{"formula": "diamond cubic Si", "sg": "Fd-3m", "case": "Mo on Si's site, in its lowest form at each charge", "xc": "HSE06", "change in formation energy at a hydrostatic volume change of -1.5% (charge 0) [meV]": 56, "change in formation energy at a hydrostatic volume change of +1.5% (charge 0) [meV]": -56, "change in formation energy at -2% biaxial strain in the (001) plane in the most favourable orientation (charge 0) [meV]": 70, "change in formation energy at +2% biaxial strain in the (001) plane in the most favourable orientation (charge 0) [meV]": -110, "change in formation energy at -1% strain under uniaxial stress along [110] in the most favourable orientation (charge 0) [meV]": 18, "change in formation energy at +1% strain under uniaxial stress along [110] in the most favourable orientation (charge 0) [meV]": -25}
{"formula": "polar orthorhombic (Pca21) HfO₂ with La on 12.5% of the cation sites and compensating vacancies on 3.12% of the O sites", "case": "(001) film, ε_xx = ε_yy = -2%, single SQS cell (Hf₂₈La₄O₆₂)", "xc": "r2SCAN+rVV10", "remark": "the polar phase is strongly distorted", "mean Born effective charge of La [e]": 4.27, "mean Born effective charge of Hf [e]": 5.17, "mean Born effective charge of O [e]": -2.61}